{"compound": "L12 Rh₃Zr", "space_group": "#221", "system": "Zr-site Hf (Hf_Zr), site fraction 1/8", "method": "r2SCAN+D3(BJ)+SOC", "density of states within about 0.4 eV of the Fermi energy [states/eV per atom]": 0.843}
{"compound": "titanium tin carbide Ti₃SnC", "space_group": "#127", "method": "DFT-PBEsol", "E_f [eV atom⁻¹]": -0.68}
{"compound": "hafnium germanate", "space_group": "#88", "system": "O-site Br (Br_O), site fraction 1/16", "method": "DFT-PBEsol", "net spin magnetization integrated over the cell [μ_B]": 1, "maximum spin magnetic moment on a single atom [μ_B]": 0.187}
{"compound": "Cu₂₁SiGe₂", "space_group": "#71", "method": "DFT-HSE06", "cell volume per atom [A^3/atom]": 12.2}
{"compound": "SrCu2O3", "space_group": "Cmmm", "method": "PBEsol+DMFT", "largest lasting magnetic moment of any d shell in the paramagnetic regime [μ_B]": 0.794, "largest equal-time local magnetic moment of any d shell [μ_B]": 0.920}
{"compound": "Ba-Ru-Ga compound Ba₃Ru₄Ga₄", "space_group": "#121", "system": "neutral vacancy on the Ru sublattice (V_Ru), 33-site supercell", "method": "DFT-r2SCAN", "average outward displacement of the defect's nearest neighbors [Å]": 0.139, "greatest distance moved by any host atom [Å]": 0.303}
{"compound": "potassium lead phosphide KPbP", "space_group": "#186", "method": "SCAN+rVV10", "remark": "doubtful: it includes the strain energy of another functional's geometry", "E_f [eV atom⁻¹]": -0.36}
{"compound": "Ba-Pd-Ag-Zn compound BaPdAgZn", "space_group": "#160", "system": "(112̄0) surface plane, t_film = 11.2 Å", "method": "optB86b-vdW", "remark": "doubtful: it includes the strain energy of another functional's geometry", "surface formation energy [J/m2]": 0.85}